Simulation summary

RPBE//r²SCAN+rVV10 run on adsorbate-free hexagonal La2O3(0001), etch step HF(g) → F (on 1 La) + H (on 1 O) (HF splitting its H-F bond, starting over La and O), cell area 1.20 nm² (remark: not checked against measurements; other bonds change too) finished: lowest-energy-product ΔE for the same dissociation, from separated reactants, bonding may differ from the equation = -1.04 eV
r²SCAN+rVV10 run on monolayer MoS2, with one top S in 16 missing, etch step CHF3(g) → CHF2 (on 1 S) + F (on 2 Mo) (CHF3 breaking its C-F bond), 1.40 nm² cell (remark: not checked against measurements) finished: net energy change ΔE from infinitely separated reactants to the lowest-energy product structure found for the same dissociation (whether or not bonded as in the equation) = 0.70 eV